Within HISS, an N dangling bond (two Si back-bonds) carrying added H in the interface region of Si3N4 on polar Al0.25Ga0.75N (a-Si3N4, 3.3 Å from interface 1 on metal-polar Al0.25Ga0.75N(0001)) (remark: one site in one model; the defect moves or rebonds away from this site; a lower structure may be missing; not checked against measurements) is found to have a passivation reaction energy (negative if exothermic) exchanging atoms with H2 molecules (Fermi level at mid-gap of Al0.25Ga0.75N) of -1.58 eV.
near-interfacial V_O defect with one H atom added, a-La2O3 on a-SiO2 (within non-crystalline SiO2, 1.6 Å from interface no. 1) was studied in HISS (remark: one site in one model; the defect moves or rebonds away from this site; the passivant doesn't stay bonded at the defect; an unsure charge correction; its depth differs with its charge; not checked against measurements), where its passivation reaction energy (negative if exothermic) exchanging atoms with H2 molecules (Fermi level at mid-gap of amorphous La2O3) equals -1.58 eV.
an O vacancy with added 2 H near the interface of amorphous ZrO2 on amorphous SiO2 (1.2 Å into the amorphous ZrO2 from interface 1) was studied in HISS (remark: one site in one model; the defect moves or rebonds away from this site; a lower structure may be missing; the passivant doesn't stay bonded at the defect; a nearby site is lower; a lower state of another sort isn't counted; not checked against measurements), where its passivation reaction energy (negative if exothermic) exchanging atoms with H2 molecules (Fermi level at mid-gap of amorphous ZrO2) equals -0.72 eV.
Within HISS, a Ge dangling bond (Ge_3≡Ge•) with added H near the GeO2/Ge(001) interface (1.4 Å deep in Ge, measured from interface 2) (remark: one site in one model; a lower structure may be missing; not checked against measurements) is found to have a passivation reaction energy (negative if exothermic) exchanging atoms with H2 molecules (Fermi level at mid-gap of Ge) of -0.58 eV.